## SnGe3Se2Te2 (Pm, monoclinic)
DFT (PBE) results
bulk modulus B0: 33 GPa

## PbSn3SSe2Te (Pmmm, orthorhombic)
DFT-LDA results
bulk modulus B0: 58 GPa

## Co3Al8 (C2/m)
SevenNet-0 (machine-learned potential) results
bulk modulus B0: 125 GPa

## Re4Y2SiGeC2 (Amm2, orthorhombic)
PET-OMat-S (machine-learned potential) results
bulk modulus B0: 198 GPa

## TiHfGe2Si2 (F222, orthorhombic)
DFT (PBE) results
bulk modulus B0: 123 GPa

## CdZnSiS4 (Imma)
DFT (PBE) results
bulk modulus B0: 73 GPa

## FeNi2Al3 (P-3m1)
DFT (PBEsol) results
bulk modulus B0: 179 GPa

## hexagonal WO3 (P6/mmm, hexagonal)
r2SCAN meta-GGA results
bulk modulus B0: 194 GPa
measured: WO3 (P21/c): bulk modulus 27 GPa

## TiZrSrBaO6 (F-43m, cubic)
r2SCAN meta-GGA results
bulk modulus B0: 175 GPa

## Hg4CdSTe4 (Cm, monoclinic)
PET-MAD-S 1.6 (machine-learned potential) results
bulk modulus B0: 41 GPa

## titanium platinum nickel silicide Ti2PtNiSi2 (Pmc21, orthorhombic)
DFT (PBE) results
bulk modulus B0: 180 GPa

## Zr3SiC4 (P63mc, hexagonal)
PET-OMat-S (machine-learned potential) results
bulk modulus B0: 162 GPa

## In3Sb3SeS8 (Cm, monoclinic)
MACE-MPA-0+D3(BJ) (machine-learned potential) results
bulk modulus B0: 41 GPa

## yttrium bismuth chloride Y3BiCl12 (Im-3m, cubic)
DFT-LDA results
bulk modulus B0: 43 GPa

## Bi3SbSeTe5 (Cm)
PET-MAD-S 1.6 (machine-learned potential) results
bulk modulus B0: 25 GPa

## Zn6Te2S3Se (Pmm2)
Stillinger-Weber (force field) results
bulk modulus B0: 88 GPa

## rock-salt AlAs (Fm-3m)
PET-OMAD-S (machine-learned potential) results
bulk modulus B0: 89 GPa
measured: AlAs (zincblende, F-43m): bulk modulus 74 GPa

## V2Fe2BiSb (P-4m2)
DFT (PBEsol) results
bulk modulus B0: 167 GPa

## Al8As3PBi4 (R3m, rhombohedral)
PET-MAD-S 1.6 (machine-learned potential) results
bulk modulus B0: 54 GPa

## B12AsP (R3m, rhombohedral)
PET-OMat-S (machine-learned potential) results
bulk modulus B0: 184 GPa

## Cu3NbSe3S (R3m)
DFT (PBE) results
bulk modulus B0: 36 GPa

## SnGe2SeTe2 (P3m1, trigonal)
PET-MAD-S 1.6 (machine-learned potential) results
bulk modulus B0: 28 GPa

## hafnium tantalum carbide HfTa7C5 (R3m, rhombohedral)
MACE-MPA-0 (machine-learned potential) results
bulk modulus B0: 257 GPa

## strontium calcium hydride SrCaH4 (Pmc21, orthorhombic)
PET-MAD-S 1.6 (machine-learned potential) results
bulk modulus B0: 42 GPa

## Hg3Cd3SeS2Te3 (Cm, monoclinic)
Stillinger-Weber (force field) results
bulk modulus B0: 50 GPa

## titanium molybdenum nitride TiMo3N4 (P-6m2, hexagonal)
DFT (PBE) results
bulk modulus B0: 322 GPa

## Al2CO (R3m, rhombohedral)
SevenNet-l3i5 (machine-learned potential) results
bulk modulus B0: 148 GPa

## W2Si3Ge (Amm2, orthorhombic)
SevenNet-0 (machine-learned potential) results
bulk modulus B0: 192 GPa

## AlIn6BN2P6 (Imm2, orthorhombic)
DFT (PBE) results
bulk modulus B0: 79 GPa

## Co3Mn3AsSbP (P-6, hexagonal)
MACE-MPA-0 (machine-learned potential) results
bulk modulus B0: 133 GPa

## Au (Fm-3m)
r2SCAN meta-GGA results
bulk modulus B0: 154 GPa
measured: bulk modulus 171 GPa

## NaLaGa8 intermetallic (C2/m, monoclinic)
PET-OMAD-S (machine-learned potential) results
bulk modulus B0: 54 GPa